We ran r2SCAN+D3(BJ) on Hf$_4$SeS$_3$Te$_4$ in Cm, monoclinic and found that its cell volume per atom is 27.0 Å^3/atom.
We ran DFT (PBEsol) on Ge substituting for Si in HfNi2Si2 in I4/mmm (1 in 18) and found that its density of states N(E) averaged over approximately E$_F$ ± 0.4 eV is 0.540 states/eV per atom.
When neutral oxygen at an interstitial site ($\mathrm{O_{i}}$) in Sr$_2$Zn$_3$Ga$_4$Ge (strontium zinc gallium germanide) in P$\bar{4}$m2, tetragonal (supercell of 30 atoms) is calculated with DFT (PBEsol), the density of states N(E) averaged over approximately E$_F$ ± 0.4 eV is 0.306 states/eV per atom.
We ran r2SCAN meta-GGA on the (101) face of intermetallic Sc$_3$RhCo$_2$ in P4/mmm, tetragonal (8.9-Å-thick slab) and found that its max. atomic spin moment m$_s$ is 1.720 μB.